- AlNbW2 [P4/mmm], ordering with P4/mmm symmetry, 67% of pairs unlike: r2SCAN mass density 12.59 g/cm³, average nearest-neighbor distance ⟨d_NN⟩ 2.765 Å
- orthorhombic SnTi3, under 4 GPa: r2SCAN V/N 17.3 Å³ per atom
- Rh6CoPt [Cmmm]: HSE06 electronic density of states near the Fermi level (within about 0.2 eV) 0.691 states/eV per atom, spin polarization ratio near the Fermi energy -2.77 %, max. atomic spin moment m_s 2.493 μ_B
- SSeTeZn3 [Imm2]: HSE06 computed band-gap energy 1.90 eV